formula  symmetry  case  theory  result
Ni3Pt5Fe2  P4/mmm, tetragonal  Ir-for-Pt substitution (site 2 of 3), 10% Ir  DFT (r2SCAN)  N(E) within ~0.4 eV of EF 0.893 states/eV per atom; spin polarization near the Fermi level -54.86 %; total spin magnetic moment of the cell 22.47 μB; maximum local spin moment 3.301 μB
AgPt3Sr2Ge4  C222, orthorhombic  Al-for-Ge substitution (site 3 of 3), 1 in 12  hybrid DFT (HSE06)  N(E) within ~0.4 eV of EF 0.363 states/eV per atom
TiWZr2Te8  C2/m, monoclinic  -  r2SCAN+rVV10  N(E) within ~0.4 eV of EF 0.524 states/eV per atom
Sn2SiGe2  Cm  P substituting for Ge (next to 1 Ge, 1 Si and 2 Sn), 6.25% P  DFT (r2SCAN)  N(E) within ~0.4 eV of EF 0.160 states/eV per atom